DFT results

According to HSE06, NiRuTaW (space group Pmmm) has a D(E) averaged from about 0.2 eV below to about 0.2 eV above E_F of 0.565 states/eV per atom and a mean carrier speed at the Fermi energy of 5.903 10⁵ m/s.